{"formula": "monoclinic potassium technetium selenide (K2Tc3Se6)", "sg": "C2/c", "xc": "r2SCAN", "formation enthalpy [eV per atom]": -0.89}
{"formula": "triclinic CoP4O12", "sg": "P-1", "xc": "r2SCAN+U", "formation enthalpy [eV per atom]": -2.03}
{"formula": "tetragonal intermetallic LiZr3Ir4", "sg": "I4/mmm", "xc": "r2SCAN", "formation enthalpy [eV per atom]": -0.81}
{"formula": "orthorhombic intermetallic CrNiRh", "sg": "Imm2", "xc": "r2SCAN", "formation enthalpy [eV per atom]": -0.04}
{"formula": "Sr2SnS5", "sg": "P21212", "xc": "r2SCAN", "formation enthalpy [eV per atom]": -1.45}
{"formula": "orthorhombic silver antimonide (Ag5Sb)", "sg": "Amm2", "xc": "r2SCAN", "formation enthalpy [eV per atom]": 0.08}
{"formula": "triclinic palladium antimonide (Pd13Sb2)", "sg": "P-1", "xc": "r2SCAN", "formation enthalpy [eV per atom]": -0.24}
{"formula": "rhombohedral Na3Ir(NO2)6", "sg": "R-3m", "xc": "r2SCAN", "formation enthalpy [eV per atom]": -0.75}
{"formula": "rhombohedral potassium platinum fluoride (K6PtF12)", "sg": "R-3", "xc": "r2SCAN", "formation enthalpy [eV per atom]": -2.33}
{"formula": "tetragonal intermetallic Cr2FeCo9", "sg": "P4/mmm", "xc": "r2SCAN", "formation enthalpy [eV per atom]": 0.12}
{"formula": "Y6PdS4", "sg": "Cmcm", "xc": "r2SCAN", "formation enthalpy [eV per atom]": -1.84}
{"formula": "tetragonal barium magnesium gold silicide (BaMg2AuSi)", "sg": "I4mm", "xc": "r2SCAN", "formation enthalpy [eV per atom]": -0.54}
{"formula": "orthorhombic cesium sodium gadolinium antimonide (Cs2NaGdSb2)", "sg": "Ibam", "xc": "r2SCAN+rVV10", "formation enthalpy [eV per atom]": -0.86}
{"formula": "Ti3CuO", "sg": "Cmcm", "xc": "r2SCAN", "formation enthalpy [eV per atom]": -1.25}
{"formula": "orthorhombic intermetallic La6Ni2Al", "sg": "Immm", "xc": "r2SCAN", "formation enthalpy [eV per atom]": -0.25}
{"formula": "orthorhombic lanthanum iron copper silicide (La3Fe2Cu2Si4)", "sg": "Immm", "xc": "r2SCAN", "formation enthalpy [eV per atom]": -0.58}
{"formula": "monoclinic NaV2SbO8", "sg": "C2/m", "xc": "r2SCAN", "formation enthalpy [eV per atom]": -2.22}
{"formula": "monoclinic sodium silver fluoride (Na2AgF6)", "sg": "P2_1/c", "xc": "r2SCAN", "formation enthalpy [eV per atom]": -1.92}
{"formula": "Ba8Ag2In3", "sg": "Cmmm", "xc": "r2SCAN", "formation enthalpy [eV per atom]": -0.31}
{"formula": "tetragonal yttrium nickel platinum silicide (Y2Ni3PtSi4)", "sg": "P-4m2", "xc": "r2SCAN", "formation enthalpy [eV per atom]": -0.95}
{"formula": "Sc14ZrAl", "sg": "Amm2", "xc": "r2SCAN", "formation enthalpy [eV per atom]": 0.00}
{"formula": "orthorhombic barium palladium germanide (BaPd5Ge3)", "sg": "Cmcm", "xc": "r2SCAN", "formation enthalpy [eV per atom]": -0.65}
{"formula": "cubic intermetallic Sc2MgRh", "sg": "Fm-3m", "xc": "r2SCAN", "formation enthalpy [eV per atom]": -0.47}
{"formula": "RbTlNpTe3", "sg": "P21/m", "xc": "r2SCAN+rVV10", "formation enthalpy [eV per atom]": -0.98}
{"formula": "monoclinic potassium strontium niobium phosphide (K5SrNbP4)", "sg": "Cc", "xc": "r2SCAN+rVV10", "formation enthalpy [eV per atom]": -0.77}
{"formula": "Fr2TlF4", "sg": "I4/mmm", "xc": "r2SCAN", "formation enthalpy [eV per atom]": -2.46}
{"formula": "LiTl2MnF6", "sg": "I4/mmm", "xc": "r2SCAN+U", "formation enthalpy [eV per atom]": -2.55}
{"formula": "monoclinic manganese iron chromium oxide (Mn3FeCr8O16)", "sg": "Cm", "xc": "r2SCAN+U", "formation enthalpy [eV per atom]": -2.29}
{"formula": "hexagonal calcium platinum germanide (Ca10Pt7Ge3)", "sg": "P6_3/mcm", "xc": "r2SCAN", "formation enthalpy [eV per atom]": -0.98}
{"formula": "EuCrAmZrO6", "sg": "F-43m", "xc": "r2SCAN+U", "formation enthalpy [eV per atom]": -3.18}
{"formula": "tetragonal titanium copper silicide (TiCu2Si2)", "sg": "I4/mmm", "xc": "r2SCAN", "formation enthalpy [eV per atom]": -0.30}
{"formula": "triclinic NbAsO4", "sg": "P-1", "xc": "r2SCAN", "formation enthalpy [eV per atom]": -2.19}